crystal & space group & theory & film's extinction coefficient k at 365 nm & film's refractive index n at 365 nm \\
\hline
Br1 La5 Se4 & R-3m & r²SCAN, with independent particles & 0.42 & 1.39 \\
Cs4 Ir1 O4 & C2/m & r²SCAN with the gap of HSE06, with independent particles & 0.02 & 2.22 \\